initially bare Si(100), with buckled dimers (p(2×2)), then modified (added F: 16.9 per nm²), recoil ejection of F from the surface, kick along the outward normal to the F atom, which has 1 F-Si bond to the surface and is outermost, 1.18 nm² cell at 0 K, one trajectory after a recoil of 4.419 eV, the departing fragment being the kicked atoms with any ligands that hung on them, less any that have broken away
functional: r²SCAN molecular dynamics
remark: may be off, as the trajectory didn't conserve energy well
kinetic energy of the departing fragment along the normal (at 8.28 fs): 3.43 eV
kinetic energy of the departing fragment along the normal (at 18.48 fs): 1.51 eV
kinetic energy of the departing fragment along the normal (at 44.38 fs): 1.01 eV
kinetic energy of the departing fragment along the normal (at 58.98 fs): 0.43 eV
kinetic energy of the departing fragment along the normal (at 129.97 fs): 0.49 eV
kinetic energy of the departing fragment along the normal (at 168.86 fs): 0.21 eV